Calculated properties

compound; space group; system; method; static permittivity
rhombohedral AlLaO6ScY; #146; (0001) biaxial strain, ε = +0.8%; DFT (PBEsol); 25